{"compound": "Ba₂YbBiO₆", "space_group": "R-3", "method": "r2SCAN+rVV10", "near-Fermi-level density of states (DOS, window half-width ≈ 0.4 eV) [states/eV per atom]": 1.176}
{"compound": "LaCuAlSi₂", "space_group": "I-4m2", "method": "r²SCAN", "near-Fermi-level density of states (DOS, window half-width ≈ 0.4 eV) [states/eV per atom]": 0.389}
{"compound": "HfNi₆Sb", "space_group": "P4/mmm", "system": "Zr incorporated on the Hf sublattice, 1 in 4", "method": "r2SCAN+rVV10+SOC", "near-Fermi-level density of states (DOS, window half-width ≈ 0.4 eV) [states/eV per atom]": 0.535}
{"compound": "Hf₃Ta₂NbC₆", "space_group": "P3m1", "system": "vanadium incorporated on the Ta sublattice (site 1 of 2), 1 in 6", "method": "rev-vdW-DF2", "near-Fermi-level density of states (DOS, window half-width ≈ 0.4 eV) [states/eV per atom]": 0.267}